{"formula": "Heusler Fe2SnTi", "sg": "#225", "case": "neutral missing Sn atom (v_Sn), 32-atom supercell, elemental reference states", "xc": "PET-OMat-S (machine-learned potential)", "E_form [eV]": 5.12}